{"formula": "Li2PtO2", "sg": "Immm, no. 71", "xc": "r2SCAN", "r2SCAN-BTE κl ∥ a at room temperature [W/m-K]": 26.59, "lattice thermal conductivity along the b axis at room temperature (BTE, r2SCAN) [W/m-K]": 7.31, "lattice thermal conductivity along the c axis at room temperature (BTE, r2SCAN) [W/m-K]": 9.18, "phonon mean free path at 50% cumulative lattice thermal conductivity at room temperature (BTE, r2SCAN) [nm]": 28.4, "Tr(κL)/3 of the isotopically pure material at room temperature (BTE, r2SCAN functional) [W/m-K]": 14.48, "four-phonon scattering fraction for heat-carrying modes at room temperature from the Boltzmann transport equation with r2SCAN [%]": 12.8}
{"formula": "Bi4Se3S3", "sg": "Pmc2_1, no. 26", "xc": "r2SCAN's bands fitted to HSE06's (with spin-orbit coupling)", "electronic band gap used (HSE06 hybrid functional, spin-orbit effects included) [eV]": 1.11}
{"formula": "KCrV2O7", "sg": "P2/c, no. 13", "xc": "r2SCAN+U", "remark": "the magnetic order is undecided", "net magnetization [μ_B/atom]": 0.3}
{"formula": "Cu2MgSiSe2S2", "sg": "C2", "case": "(100) surface", "xc": "r2SCAN", "γ_surf [J m-2]": 0.4}
{"formula": "Ba4Ga4SnSe12", "sg": "P-42_1c, no. 114", "xc": "r2SCAN+rVV10", "maximum acousto-optical figure of merit n⁶p²/(ρv³) for longitudinal sound waves [10⁻¹⁵ s³/kg]": 42.78, "highest value of the Brillouin figure n⁷p²/(ρv) [10⁻⁹ m² s/kg]": 649, "mean refractive index change per unit pressure [10⁻³ per GPa]": 24.35, "largest stress-optical coefficient [per TPa]": 21.82}
{"formula": "Nb7Mo2", "sg": "Immm, no. 71", "xc": "r2SCAN", "relative spread of the superconducting gap over the Fermi surface (r2SCAN, with any SOC correction) [%]": 43, "clean-limit London penetration depth (r2SCAN, with any spin-orbit correction) [nm]": 42, "intrinsic coherence length ξ0 (r²SCAN, SOC-corrected where applicable) [nm]": 27, "λ⟨ω²⟩ (r2SCAN, with any SOC correction) [meV²]": 327, "logarithmic average phonon frequency ω_log in r2SCAN, including any spin-orbit correction [meV]": 11.4, "Bc(0 K) [mT]": 210}
{"formula": "(12-30) Th7Te12 surface", "sg": "P-6, no. 174", "xc": "r2SCAN+rVV10", "γ_surf [J m-2]": 0.8}
{"formula": "Hg2SnSiAs4", "sg": "I-4, no. 82", "case": "temperature: 300", "xc": "Boltzmann equation in PET-MAD, on a structure that the potential relaxed and DFT didn't", "average phonon linewidth-to-frequency ratio at room temperature from the Boltzmann transport equation with a machine-learned interatomic potential [%]": 2.05, "ratio of coherences' conductivity κC to total lattice thermal conductivity at room temperature (Boltzmann equation, machine-learned force field) [%]": 2.85, "MLIP-BTE ratio of four-phonon to total scattering for heat-conducting modes at room temperature [%]": 21.6, "κ-weighted median phonon MFP (MLIP, BTE, 300 K) [nm]": 87.8}
{"formula": "ScInSe2", "sg": "R-3m, no. 166", "xc": "strained cells' stresses (r2SCAN+rVV10)", "longitudinal modulus used as AMSET input [GPa]": 86}
{"formula": "Ba2DyReO6", "sg": "Fm-3m", "xc": "r2SCAN", "fraction of the positive contribution to thermal expansion canceled by modes with negative Grüneisen parameters at room temperature (r2SCAN) [%]": 1, "direction-averaged CLTE at room temperature (full QHA with r2SCAN) [×10⁻⁶ K⁻¹]": 8.8, "thermal pressure coefficient αK_T in the Dulong–Petit limit from r2SCAN [MPa/K]": 4.46}
{"formula": "MgZn4Se5", "sg": "P3m1", "xc": "AMSET without the carriers' screening of phonons (r2SCAN's bands fitted to HSE06's, with spin-orbit coupling)", "ratio of POP to total scattering rate for electrons in the pristine crystal at T = 600 K [%]": 97, "AMSET peak σS² along the most favourable axis divided by σS² along the least favourable axis at equal n-type doping and 600 K": 3.9, "maximum n-type power factor along the best axis at 600 K (AMSET) [μW/(cm K²)]": 3.8, "σ (AMSET, ne = 10¹⁹ cm⁻³, T = 600 K) [S/cm]": 126, "AMSET-calculated mobility at 600 K for an electron concentration of 10¹⁹ cm⁻³ [cm²/(V s)]": 79}
{"formula": "Ca2AgO3", "sg": "C2/m, no. 12", "xc": "r2SCAN", "shear modulus G [GPa]": 58, "Young's modulus [GPa]": 148}